- aqueous deprotonation step [VOF4(H2O)]⁻ → [VOF4(OH)]²⁻ + H⁺: ωB97M-V/SMD//B3LYP-D4 with no outer waters and a literature proton hydration energy (remark: this method missed its lab check; the method's mean absolute error on like measurements is 4.1 log units) pKa at 25 °C 12.4, standard Gibbs energy of reaction at 25 °C 70.7 kJ/mol
- aqueous deprotonation step [WO(O2)2(OH)(H2O)]⁻ → [WO(O2)2(OH)2]²⁻ + H⁺, ligand, in any protonation state: peroxide: LC-ωPBE-D3(BJ)/SMD//B3LYP-D4 with no outer waters and a literature proton hydration energy (remark: the same calculation in ωB97M-V/SMD missed its lab check; the method's mean absolute error on like measurements is 4.1 log units) pKa at 25 °C 14.7
- the aqueous equilibrium [Co(C4H5O6)(H2O)4]⁺ ⇌ [Co(C4H4O6)(H2O)3] + H2O + H⁺, ligand, in any protonation state: L-tartrate: PBE0-D3(BJ)/SMD//B3LYP-D4 with 12 explicit outer waters (remark: the same calculation in ωB97M-V/SMD missed its lab check; the method's mean absolute error on like measurements is 2.2 log units) pKa at 25 °C 0.5
- loss of H⁺ from [FeF(H2O)5]⁺ to give [FeF(OH)(H2O)4] in water: PBE0-D3(BJ)/SMD//B3LYP-D4 with no outer waters and a literature proton hydration energy (remark: the same calculation in ωB97M-V/SMD missed its lab check; the method's mean absolute error on like measurements is 4.1 log units) pKa at 25 °C 12.2
- the aqueous equilibrium [Pd(OH)2(H2O)4]²⁺ ⇌ [Pd(OH)3(H2O)3]⁺ + H⁺: ωB97M-V/C-PCM//B3LYP-D4 with no outer waters and a literature proton hydration energy (remark: the same calculation in ωB97M-V/SMD missed its lab check) pKa at 25 °C -16.4
- dissociation of [HfCl(OH)(H2O)6]²⁺ into [HfCl(OH)2(H2O)4]⁺, H2O and H⁺ in water: DLPNO-CCSD(T)/CBS//B3LYP-D4 plus ωB97M-V/SMD solvation with no outer waters and a literature proton hydration energy (remark: the same calculation in ωB97M-V/SMD missed its lab check; the method's mean absolute error on like measurements is 4.4 log units) pKa at 25 °C -2.7
- aqueous equilibrium [CoCl3(H2O)3]⁻ ⇌ [CoCl3(OH)]²⁻ + 2 H2O + H⁺: PBE0-D3(BJ)/SMD//B3LYP-D4 with no outer waters and a literature proton hydration energy (remark: the same calculation in ωB97M-V/SMD missed its lab check; the method's mean absolute error on like measurements is 4.1 log units) pKa at 25 °C 7.2
- the aqueous equilibrium CH4S ⇌ CH3S⁻ + H⁺, ligand, in any protonation state: methanethiolate: ωB97M-V/C-PCM//B3LYP-D4 with no outer waters and a literature proton hydration energy (remark: the same calculation in ωB97M-V/SMD missed its lab check) pKa at 25 °C 15.4
- protolytic equilibrium [Cu(HSO4)(H2O)3] ⇌ [Cu(SO4)(H2O)3]⁻ + H⁺ in aqueous medium, ligand, in any protonation state: sulfate: PBE0-D3(BJ)/SMD//B3LYP-D4 with no outer waters and a literature proton hydration energy (remark: the same calculation in ωB97M-V/SMD missed its lab check; the method's mean absolute error on like measurements is 4.1 log units) pKa at 25 °C 2.4
- aqueous equilibrium [MoOCl(OH)3(H2O)]⁻ ⇌ [MoO2Cl(OH)2]²⁻ + H2O + H⁺: ωB97M-V/C-PCM//B3LYP-D4 with no outer waters and a literature proton hydration energy (remark: the same calculation in ωB97M-V/SMD missed its lab check) pKa at 25 °C 15.2
- protolytic equilibrium [Ge(OH)2(H2O)] ⇌ [Ge(OH)3]⁻ + H⁺ in aqueous medium: r2SCAN-D4/SMD//B3LYP-D4 with 12 explicit outer waters (remark: the same calculation in ωB97M-V/SMD missed its lab check; the method's mean absolute error on like measurements is 2.6 log units) pKa at 25 °C 6.0
- the aqueous equilibrium C6H7NO6²⁻ ⇌ C6H6NO6³⁻ + H⁺, ligand, in any protonation state: nitrilotriacetate: PBE0-D3(BJ)/SMD//B3LYP-D4 with 12 explicit outer waters (remark: the method's mean absolute error on like measurements is 1.6 log units) pKa at 25 °C 11.3
- loss of H⁺ from [Co(HO2)(H2O)5]⁺ to give [Co(HO2)(OH)(H2O)4] in water, ligand, in any protonation state: peroxide: ωB97M-V/SMD//B3LYP-D4 with no outer waters and a literature proton hydration energy (remark: this method missed its lab check; the method's mean absolute error on like measurements is 4.1 log units) pKa at 25 °C 10.2, standard Gibbs energy of reaction at 25 °C 58.5 kJ/mol
- protolytic equilibrium [AsO(OH)3] ⇌ [AsO2(OH)2]⁻ + H⁺ in aqueous medium: ωB97M-V/SMD//B3LYP-D4 with no outer waters and a literature proton hydration energy (remark: this method missed its lab check; the method's mean absolute error on like measurements is 4.1 log units) pKa at 25 °C 3.2, standard Gibbs energy of reaction at 25 °C 18.1 kJ/mol
- the aqueous equilibrium [Sb(OH)2(H2O)2]⁺ ⇌ [Sb(OH)3] + H2O + H⁺: PBE0-D3(BJ)/SMD//B3LYP-D4 with no outer waters and a literature proton hydration energy (remark: the same calculation in ωB97M-V/SMD missed its lab check; the method's mean absolute error on like measurements is 4.1 log units) pKa at 25 °C -2.6
- acid ionization of [Pb(OH)2(H2O)2] to [Pb(OH)3]⁻ and H⁺ with loss of H2O in aqueous solution: PBE0-D3(BJ)/SMD//B3LYP-D4 with no outer waters and a literature proton hydration energy (remark: the same calculation in ωB97M-V/SMD missed its lab check; the method's mean absolute error on like measurements is 4.1 log units) pKa at 25 °C 13.6